PBEsol ΔSCF on r²SCAN+rVV10 geometries predicts that an O atom (bonded to 2 Si of the surface; O-surface Si 1.62 to 1.64 Å) of reacted O3 (split into 2 × O (on Si) and O (on Ge and Si)) on Si0.5Ge0.5(100)-(2×1), with one Cl on each dimer atom (coverage 0.82 per nm²) (remark: not checked against measurements; one random arrangement of the alloy; other products may be lower) has a BE(O 1s) − BE(O 1s, O bonded to O in O$_{3}$ gas) of -4.60 eV.
HSE06 ΔSCF on r²SCAN geometries gives an O atom (neighbours Ga at 1.97 Å (which has 4 O), Zn at 1.97 Å (4 O), Ga at 1.98 Å (4 O), Zn at 2.13 Å (4 O); 2.61 Å from the defect) at an O vacancy holding two H (charge 0; as two H on metals; the missing O was bonded to 2 Ga and 1 Zn; nearest metals Ga at 1.8 Å, Zn at 2.0 Å, Zn at 3.0 Å, Zn at 3.1 Å and Ga at 3.2 Å) in amorphous oxide of Ga and Zn in the atomic ratio 1:1 (remark: not checked against measurements; a learned potential made the glass; includes a lasting rearrangement of the glass) a ΔBE(O 1s) relative to the O mean in the defect-free film of 0.47 eV.
HSE06 ΔSCF predicts that an O atom (bonded to 2 Si at 1.61 to 1.68 Å with an angle of 140°; 3.3 Å from the defect's centre; 0.8 Å into the amorphous SiO2 from the interface) at a Si dangling bond (backed by three Si, a centre of the Pb family) (charge -1; 0.5 Å into the Si0.75Ge0.25 from the interface) in a stack of SiO$_{2}$/Si$_{0.75}$Ge$_{0.25}$(110) stack with the Si$_{0.75}$Ge$_{0.25}$ coherently strained to silicon (remark: atoms' shifts narrowly missed their lab check; one small model of the interface) has an O 1s CLS vs. mean BE inside defect-free a-SiO$_{2}$ of -1.47 eV.
LAK ΔSCF on r²SCAN geometries predicts that an O atom (neighbours Zn at 1.94 Å (which has 3 O), Zn at 1.97 Å (3 O), Zn at 2.01 Å (4 O), Zn at 2.06 Å (4 O); 3.24 Å from the defect) at an O vacancy (charge 0; the missing O was bonded to 2 In and 2 Zn; nearest metals In at 1.3 Å, Zn at 2.1 Å, In at 2.4 Å, Zn at 3.1 Å and Zn at 3.1 Å) in amorphous indium gallium zinc oxide with an atomic ratio of In:Ga:Zn = 2:1:3 (remark: not checked against measurements; a learned potential made the glass) has a ΔBE(O 1s) relative to the O mean in the defect-free film of 0.37 eV.
r²SCAN ΔSCF gives an O atom (neighbours Ga at 1.83 Å (which has 4 O), In at 2.05 Å (5 O), In at 2.14 Å (5 O); 2.46 Å from the defect) at an O vacancy holding one H (charge +1; as H on metal; the missing O was bonded to 2 In and 1 Ga; nearest metals Ga at 1.7 Å, In at 2.4 Å, In at 2.6 Å, In at 3.3 Å and In at 3.6 Å) in amorphous indium gallium zinc oxide with an atomic ratio of In:Ga:Zn = 4:1:1 (remark: not checked against measurements; a learned potential made the glass; without the cell's charged background, about 0.2 eV higher per unit of positive charge) a ΔBE(O 1s) relative to the O mean in the defect-free film of 0.60 eV.
r²SCAN ΔSCF on HSE06 geometries gives an O atom (bonded to 2 Zr at 1.90 to 2.00 Å with an angle of 120°; 2.4 Å from the defect's centre; 0.2 Å into the amorphous SiO2 from the interface) at interstitial H (charge -1; 2.5 Å into the amorphous SiO2 from the interface) in a stack of amorphous ZrO$_{2}$/amorphous SiO$_{2}$ heterostructure (remark: atoms' shifts narrowly missed their lab check; one small model of the interface) an O 1s BE shift vs. the same atom without the defect of -1.76 eV.
r²SCAN ΔSCF predicts that an O atom (of a hydroxyl; neighbours Zn at 1.90 Å (which has 4 O), In at 2.14 Å (5 O); H at 0.972 Å; 0.97 Å from the defect) at interstitial H (charge +1; as a hydroxyl; nearest metals Zn at 2.5 Å, In at 2.7 Å, Zn at 3.0 Å, Zn at 3.1 Å and Ga at 3.4 Å) in amorphous InGaZnO4 of low density (5.24 g/cm³) (remark: a learned potential made the glass; includes a lasting rearrangement of the glass; without the cell's charged background, about 0.2 eV higher per unit of positive charge) has a ΔBE(O 1s) relative to the O mean in the defect-free film of 0.96 eV.
LAK ΔSCF on r²SCAN geometries gives an O atom (neighbours Zn at 2.02 Å (which has 4 O), In at 2.04 Å (4 O), Zn at 2.13 Å (4 O), In at 2.23 Å (6 O); 2.51 Å from the defect) at an O vacancy (charge +2; the missing O was bonded to 2 In and 2 Zn; nearest metals In at 2.1 Å, Zn at 2.2 Å, In at 2.6 Å, Zn at 2.8 Å and In at 3.4 Å) in amorphous In-Ga-Zn oxide (In:Ga:Zn = 5:1:3) (remark: not checked against measurements; a learned potential made the glass; without the cell's charged background, about 0.2 eV higher per unit of positive charge) a ΔBE(O 1s) relative to the O mean in the defect-free film of 0.69 eV.
PBEsol ΔSCF on HSE06 geometries gives an O atom (bonded to 4 Hf at 2.02 to 2.80 Å; 6.0 Å from the defect's centre; 5.5 Å into the amorphous HfO2 from the interface) at an O vacancy (charge -2; 0.5 Å into the amorphous HfO2 from the interface) in a stack of amorphous HfO$_{2}$/amorphous Al$_{2}$O$_{3}$ heterostructure (remark: atoms' shifts narrowly missed their lab check; one small model of the interface; includes a wider rearrangement of the stack) an O 1s CLS vs. mean BE inside defect-free a-HfO$_{2}$ of -0.93 eV, an initial-state (IS) core-level shift ΔE$_{IS}$ of O 1s, with the mean binding energy inside the defect-free amorphous HfO$_{2}$ taken as zero of -0.77 eV and a core-hole relaxation contribution to the O 1s chemical shift vs. the defect-free a-HfO$_{2}$ interior average of -0.16 eV.
r²SCAN ΔSCF gives an O atom (neighbours In at 2.04 Å (which has 5 O), In at 2.08 Å (5 O), In at 2.11 Å (5 O); 2.85 Å from the defect) at an O vacancy with one H 3.6 Å away (charge -1; as H on metal; the missing O was bonded to 2 In and 1 Zn; the metals nearest to the vacant site are In at 1.6 Å, In at 2.1 Å, In at 2.2 Å, Zn at 2.6 Å and Zn at 3.1 Å) in amorphous indium gallium zinc oxide with an atomic ratio of In:Ga:Zn = 3:1:1 (remark: not checked against measurements; a learned potential made the glass; it may ionize in a larger cell; metals trap two of the electrons, and in HSE06 such forms are almost never as stable as charge +1; without the cell's charged background, about 0.2 eV higher per unit of positive charge) a ΔBE(O 1s) relative to the O mean in the defect-free film of -0.23 eV.
HSE06 ΔSCF on r²SCAN geometries gives an O atom (of a hydroxyl; neighbours Zn at 1.99 Å (which has 4 O), In at 2.22 Å (4 O), Zn at 2.42 Å (5 O); H at 0.978 Å; 0.98 Å from the defect) at interstitial H (charge -1; as a hydroxyl; nearest metals Zn at 2.5 Å, In at 2.5 Å, Zn at 2.6 Å, In at 2.7 Å and Zn at 2.7 Å) in amorphous oxide of In and Zn in the atomic ratio 1:3 (remark: a learned potential made the glass; it may ionize in a larger cell; metals trap two of the electrons, and in HSE06 such forms are almost never as stable as charge +1; without the cell's charged background, about 0.2 eV higher per unit of positive charge) a ΔBE(O 1s) relative to the O mean in the defect-free film of 0.30 eV.
HSE06 ΔSCF on r²SCAN geometries gives an O atom (neighbours Ga at 1.83 Å (which has 4 O), Zn at 1.90 Å (4 O), Zn at 2.09 Å (3 O); 2.58 Å from the defect) at an O vacancy with one H 2.1 Å away (charge -1; as H on metal; the missing O was bonded to 1 Ga and 2 Zn; the metals nearest to the vacant site are Ga at 1.4 Å, Zn at 1.7 Å, Zn at 1.7 Å, Zn at 2.9 Å and Ga at 3.2 Å) in amorphous oxide of Ga and Zn in the atomic ratio 1:5 (remark: not checked against measurements; a learned potential made the glass; metals trap two of the electrons, and in HSE06 such forms are almost never as stable as charge +1; without the cell's charged background, about 0.2 eV higher per unit of positive charge) a ΔBE(O 1s) relative to the O mean in the defect-free film of -0.62 eV.
HSE06 ΔSCF on r²SCAN geometries predicts that an O atom (of a hydroxyl; neighbours Ga at 1.87 Å (which has 5 O), Ga at 1.94 Å (5 O); H at 0.994 Å; 0.99 Å from the defect) at interstitial H (charge +1; as a hydroxyl; nearest metals Ga at 2.4 Å, Ga at 2.4 Å, Ga at 2.6 Å, Zn at 2.7 Å and Zn at 3.1 Å) in amorphous oxide of Ga and Zn in the atomic ratio 5:1 (remark: a learned potential made the glass; without the cell's charged background, about 0.2 eV higher per unit of positive charge) has a ΔBE(O 1s) relative to the O mean in the defect-free film of 1.11 eV.
PBEsol ΔSCF on HSE06 geometries gives an O atom (bonded to 3 Al at 1.73 to 2.15 Å; 4.5 Å from the defect's centre; 3.4 Å into the amorphous Al2O3 from the interface) at an O vacancy (charge 0; 2.6 Å into the amorphous Al2O3 from the interface) in a stack of amorphous Al2O3 on β-Ga2O3(-201) (remark: atoms' shifts narrowly missed their lab check; one small model of the interface; the glass has partly ordered; includes this model's interface dipole) an O 1s core-level shift (CLS) relative to the mean line inside the defect-free β-Ga$_{2}$O$_{3}$ of -0.06 eV, an initial-state part of the O 1s shift (relative to the mean line inside the β-Ga2O3 without the defect) of -0.91 eV and a final-state (screening) part of the O 1s shift (relative to the mean line inside the β-Ga2O3 without the defect) of 0.85 eV.
HSE06 ΔSCF on r²SCAN geometries gives the Al-In pair (Al$_\text{Ga}$–In$_\text{Ga}$) in monoclinic gallium oxide (charge 0, on the Ga site with 6 O at 1.94 to 2.07 Å, atom: O with 1 Ga at 1.83 Å, 1 Al at 1.86 Å and 1 In at 2.10 Å, 1.9 Å from the defect) (remark: such values missed their lab check) an O 1s BE shift referenced to the same crystallographic site in the pristine host of -0.15 eV and an O 1s binding energy minus its site-averaged value in the defect-free lattice of -0.38 eV.
PBEsol ΔSCF on HSE06 geometries gives an O atom (bonded to 3 Al at 1.73 to 1.86 Å; 2.7 Å from the defect's centre; 4.4 Å into the amorphous Al2O3 from the interface) at an O vacancy with added H (charge +3; 2.6 Å into the amorphous Al2O3 from the interface) in a stack of amorphous Al2O3 on amorphous InGaZn4O7 (remark: atoms' shifts narrowly missed their lab check; one small model of the interface; includes a wider rearrangement of the stack; atoms move off their sites; the passivant doesn't stay bonded at the defect) an O 1s BE shift vs. the same atom without the defect of 1.41 eV, an O 1s ΔBE, initial-state part (with defect minus without, same atom) of 1.53 eV and a final-state relaxation contribution to the O 1s BE shift vs. the same atom with no defect of -0.12 eV.
r²SCAN ΔSCF on r²SCAN+rVV10 geometries gives an O atom (in C6H15O3Ti; bonded to H and Ti; accepting an H bond from O, donating an H bond to O) of the adsorbed product of the step O-Ti(OiPr)3* + H2O → O-Ti(OH)(OiPr)2* + iPrOH (earlier: Ti(OiPr)4 binds at O-H and loses OiPr as iPrOH) on amorphous Ta$_{2}$O$_{5}$ with 4.7 OH groups/nm² (surface concentration Γ = 0.79 nm⁻²) (remark: not checked against measurements; one small patch, and a learned potential made the glass; the surface is metastable, as it has a lower form; the product may have lower forms) an O 1s binding energy shift relative to O bonded to 2 H in gas-phase H$_{2}$O of -4.51 eV, an O 1s XPS shift due to initial-state effects, relative to O with 2 bonded H neighbors in H$_{2}$O vapor of -0.76 eV and a final-state term of ΔBE(O 1s) vs. gas-phase H$_{2}$O (reference O bonded to 2 H) of -3.75 eV.
HSE06 ΔSCF on r²SCAN+rVV10 geometries gives an O atom (bonded to H and C; donating an H bond to O) of intact adsorbed acetylacetone (enol) on bare zinc-blende ZnS(110) (surface concentration Γ = 0.82 nm⁻²) (remark: not checked against measurements) an O 1s binding energy shift referenced to the O bonded to H and C in gas-phase Hacac of 0.58 eV.
LAK ΔSCF on r²SCAN geometries predicts that an O atom (neighbours Zn at 1.93 Å (which has 4 O), Zn at 2.00 Å (3 O), In at 2.15 Å (5 O), Zn at 2.45 Å (6 O); 2.92 Å from the defect) at interstitial H (charge -1; as H on metal; nearest metals Zn at 1.6 Å, Zn at 1.8 Å, Zn at 2.5 Å, In at 2.9 Å and Zn at 3.3 Å) in amorphous oxide of In and Zn in the atomic ratio 1:2 (remark: not checked against measurements; a learned potential made the glass; usually not the lowest form at this charge; without the cell's charged background, about 0.2 eV higher per unit of positive charge) has a ΔBE(O 1s) relative to the O mean in the defect-free film of -0.26 eV.
PBEsol ΔSCF on HSE06 geometries gives an O atom (bonded to 1 Zn at 1.96 Å and 2 In at 2.09 to 2.11 Å; 1.5 Å from the defect's centre; 2.3 Å into the amorphous InGaZnO4 from the interface) at a Ga vacancy with added H (charge -2; 3.0 Å into the amorphous InGaZnO4 from the interface) in a stack of amorphous SiO$_{2}$/amorphous InGaZnO$_{4}$ heterostructure (remark: atoms' shifts narrowly missed their lab check; one small model of the interface; includes a wider rearrangement of the stack) an O 1s CLS vs. mean BE inside defect-free a-InGaZnO$_{4}$ of -0.36 eV, an initial-state (IS) core-level shift ΔE$_{IS}$ of O 1s, with the mean binding energy inside the defect-free amorphous InGaZnO$_{4}$ taken as zero of -0.51 eV and a core-hole relaxation contribution to the O 1s chemical shift vs. the defect-free a-InGaZnO$_{4}$ interior average of 0.15 eV.
HSE06 ΔSCF on r²SCAN+rVV10 geometries gives an O atom (in HO2; bonded to H and O; donating an H bond to O) of reacted O3 (split into HO2 (with H from the slab, on Hf) and H2NO (with NH2 from the slab, with no bond to the surface)) on amino-functionalized (001) facet of monoclinic-phase HfO$_{2}$, carrying 3.8 NH$_{2}$ bridges and 3.8 OH bridges per nm² (surface concentration Γ = 0.95 nm⁻²) (remark: not checked against measurements; the surface is metastable, as it has a lower form; other products may be lower; less sure, as electrons probably drifted into a level that the hole pulls down) an O 1s BE shift relative to gas-phase O$_{3}$, O bonded to 2 O of -10.25 eV.
HSE06 ΔSCF on r²SCAN geometries gives the B-P pair (B$_\text{Si}$–P$_\text{Si}$) in hafnon (hafnium silicate) (charge 0, atom: O with 1 P at 1.54 Å and 2 Hf at 2.22 to 2.32 Å, 1.5 Å from the defect) (remark: such values missed their lab check) an O 1s core-level shift (CLS) referenced to the ideal bulk crystal of 1.20 eV.
HSE06 ΔSCF on r²SCAN+rVV10 geometries predicts that an O atom (bonded to O, and to Ga of the surface) of intact adsorbed O3 on bare In0.5Ga0.5As(110) (coverage 0.69 per nm²) (remark: not checked against measurements; the alloy is an ordered stand-in; at best metastable, as a reacted form is lower; less sure, as electrons probably drifted into a level that the hole pulls down) has a BE(O 1s) − BE(O 1s, O bonded to O in O$_{3}$ gas) of -6.05 eV.
r²SCAN ΔSCF predicts that an O atom (neighbours Zn at 1.98 Å (which has 3 O), In at 2.05 Å (3 O), In at 2.20 Å (6 O), Zn at 2.38 Å (5 O); 2.9 Å from the defect) at an O vacancy holding one H (charge -1; as H on metal; the missing O was bonded to 1 In and 2 Zn; nearest metals Zn at 1.9 Å, Zn at 2.0 Å, In at 2.4 Å, In at 2.7 Å and Zn at 2.8 Å) in amorphous indium gallium zinc oxide with an atomic ratio of In:Ga:Zn = 5:1:6 (remark: not checked against measurements; a learned potential made the glass; metals trap two of the electrons, and in HSE06 such forms are almost never as stable as charge +1; without the cell's charged background, about 0.2 eV higher per unit of positive charge) has a ΔBE(O 1s) relative to the O mean in the defect-free film of -0.10 eV.